Calculated properties

Within r²SCAN+D3(BJ), a (0 1 0)-oriented MgZn4Se4Te surface in Cm, monoclinic (film thickness 8.2 Å) is found to have an ionization potential of 5.9 eV.

iron cobalt tin nitride (Fe2CoSnN) in P4/mmm, tetragonal was studied in SOGGA11, where its density of states within about 0.4 eV of the Fermi level equals 1.018 states/eV per atom, its spin polarisation near the Fermi level equals -2.77 % and its largest spin moment on one atom equals 1.035 μB.